DFT results

low-density a-InGaZnO4 (ρ = 5.53 g/cm³), Zn atom (with a share of the trapped electrons; neighbours O at 2.00, 2.07 and 2.21 Å; nearest metal Zn at 2.49 Å; 4.1 Å from the defect) at interstitial H (charge -1; as a hydroxyl; nearest metals Ga at 2.4 Å, Zn at 2.5 Å, Zn at 2.5 Å, Zn at 2.9 Å and Ga at 3.1 Å) by r²SCAN (remark: such values missed their lab check; a learned potential made the glass; it may ionize in a larger cell; metals trap two of the electrons, and in HSE06 such forms are almost never as stable as charge +1; includes a lasting rearrangement of the glass) => ⁶⁷Zn NQCC (C_Q) 21.4 MHz, EFG asymmetry parameter η 0.49
amorphous In-Ga-Zn oxide (In:Ga:Zn = 5:1:6), Zn atom (bonded to 4 O at 1.96 to 2.06 Å), defect-free, quenched sample 3 by r2SCAN with semicore states (remark: such values missed their lab check; a learned potential made the glass) => ⁶⁷Zn NQCC (C_Q) 14.7 MHz
a-In–Ga–Zn–O with cation ratio In:Ga:Zn = 1:3:6, Zn atom (bonded to 5 O; 3.68 Å from the defect) at an O vacancy holding one H (charge -1; as H on metal; the missing O was bonded to 1 In, 1 Ga and 2 Zn; nearest metals Ga at 1.9 Å, Zn at 2.0 Å, Zn at 2.3 Å, In at 2.9 Å and Zn at 3.5 Å) by HSE06 on r2SCAN geometries (remark: such values missed their lab check; a learned potential made the glass; it may ionize in a larger cell; metals trap two of the electrons, and in HSE06 such forms are almost never as stable as charge +1; the sign means little, as η is near 1) => ⁶⁷Zn NQCC (C_Q) 7.3 MHz
a-In-Zn-O (cation ratio In:Zn = 1:3), Zn atom (bonded to 4 O; 3.18 Å from the defect) at interstitial H (charge -1; as a hydroxyl; nearest metals Zn at 2.4 Å, In at 2.5 Å, Zn at 2.6 Å, In at 2.6 Å and Zn at 2.8 Å) by HSE06 on r2SCAN geometries (remark: such values missed their lab check; a learned potential made the glass; metals trap two of the electrons, and in HSE06 such forms are almost never as stable as charge +1; includes a lasting rearrangement of the glass) => ⁶⁷Zn NQCC (C_Q) 10.3 MHz
a-In–Ga–Zn–O with cation ratio In:Ga:Zn = 1:1:4, Zn atom (bonded to 4 O; to 5 O without the defect; 3.98 Å from the defect) at interstitial H (charge -1; as a hydroxyl; nearest metals In at 2.4 Å, Zn at 2.5 Å, In at 2.6 Å, Zn at 2.6 Å and Ga at 3.5 Å) by LAK on r2SCAN geometries (remark: such values missed their lab check; a learned potential made the glass; it may ionize in a larger cell; metals trap two of the electrons, and in HSE06 such forms are almost never as stable as charge +1) => ⁶⁷Zn NQCC (C_Q) -11.8 MHz